Computed values

| compound | symmetry | system | functional | remark | result |
|---|---|---|---|---|---|
| Pt2S3Te | P1 | - | rVV10 | - | DOS within ~0.4 eV of E_F 0.241 states/eV per atom |
| Sc3RuCo2Ga3 | P31m | neutral Ru-on-Ga antisite, 27-atom cell | HSE06 | doubtful: the run may have ended in a false, metastable or unconverged electronic or spin state | DOS within ~0.4 eV of E_F 0.461 states/eV per atom; spin polarization near E_F -8.10 %; net spin magnetic moment per cell 6.976 μ_B; largest single-site spin moment (m_max) 1.773 μ_B |
| Ga4Co6FeMn | I4/mmm, tetragonal | - | LDA | - | DOS within ~0.4 eV of E_F 0.630 states/eV per atom; spin polarization near E_F 12.37 %; largest single-site spin moment (m_max) 2.768 μ_B |
| full-Heusler SnNi2Hf | Fm-3m, cubic | Nb_Hf, 1 in 8 | LDA | - | DOS within ~0.4 eV of E_F 0.515 states/eV per atom |
| Nb5Si4 | P63/mcm, hexagonal | neutral V_Si (8-fold site), 36-atom cell | r2SCAN+SOC | - | DOS within ~0.4 eV of E_F 0.469 states/eV per atom |
| In3Pd4Mg | I4/mmm, tetragonal | neutral Pd_In (8-fold site), 32-atom cell | HSE06 | - | DOS within ~0.4 eV of E_F 0.293 states/eV per atom |
| WTi3Si8 | C222, orthorhombic | neutral V_Si (next to 5 Si, 3 Ti and 2 W), 24-atom cell | HSE06 | - | DOS within ~0.4 eV of E_F 0.307 states/eV per atom |
| Mo3VSe3Te5 | P3m1 | - | HSE06 | - | DOS within ~0.4 eV of E_F 0.103 states/eV per atom; spin polarization near E_F 19.10 %; largest single-site spin moment (m_max) 1.574 μ_B |